Calculations on an O atom (neighbours Ga at 1.84 Å (which has 4 O), Ga at 1.85 Å (4 O), In at 2.15 Å (6 O)) in amorphous InGaZnO4 (cooled at 3 K/ps) (defect-free, quenched sample 2, 1 eV broadening, energy scale calibrated to ZnO's measured peak) with r²SCAN with a full core hole (remark: such values missed their lab check; a learned potential made the glass) yield an onset of the O K-edge absorption (where the cross-section reaches 0.25 Mb) of 532.48 eV, a centroid of the O K-edge absorption (over 528 to 548 eV) of 538.88 eV, a peak energy of the O K-edge absorption (1st of 3 peaks) of 533.8 eV, a peak energy of the O K-edge absorption (2nd of 3 peaks) of 536.3 eV and a peak energy of the O K-edge absorption (3rd of 3 peaks) of 539.0 eV.